Calculations on NaCeTe2 (space group R-3m) with r2SCAN+rVV10 yield a CBM effective mass of 16.00 m0. Calculations on K3BiNp2Se6 (space group C2/m) with r2SCAN+rVV10 yield a CBM effective mass of 4.10 m0. Calculations on K2TlSmI6 (space group R3) with r2SCAN+rVV10 yield a CBM effective mass of 1.20 m0. Calculations on Ag2ScAlTe4 (space group I-4) with r2SCAN+rVV10 yield a CBM effective mass of 0.88 m0. Calculations on HfO2 (space group C2/m) with DFT (r2SCAN) yield a CBM effective mass of 1.30 m0. Calculations on Ba2ScNpS6 (space group P21/c) with r2SCAN+rVV10 yield a CBM effective mass of 3.40 m0. Calculations on Al2WO6 (space group P-31m) with DFT (r2SCAN) yield a CBM effective mass of 2.30 m0. Calculations on Cu2GaAlSe2S2 (space group C2) with DFT (r2SCAN) yield a CBM effective mass of 0.19 m0. Calculations on Eu2AtBr3 (space group P63mc) with r2SCAN+rVV10 yield a CBM effective mass of 0.70 m0. Calculations on Cs2NaLi3Sb2 (space group Pm) with r2SCAN+rVV10 yield a CBM effective mass of 0.27 m0. With DFT (r2SCAN), we obtain for Ba3InRhO6 (space group R-3c) a CBM effective mass of 0.50 m0. Calculations on C12H10Cl2N2Zn (space group P-1) with r2SCAN+rVV10 yield a CBM effective mass of 5.10 m0. Calculations on RbMnThS4 (space group P-1) with r2SCAN+rVV10 yield a CBM effective mass of 2.50 m0. Calculations on Zn2ZrF8 (space group C2/m) with DFT (r2SCAN) yield a CBM effective mass of 0.95 m0. With DFT (r2SCAN), we obtain for NaSc(CN2)2 (space group Pbcn) a CBM effective mass of 2.70 m0. Calculations on Cr4V2O9 (space group P-3c1) with r2SCAN+U yield a CBM effective mass of 9.70 m0.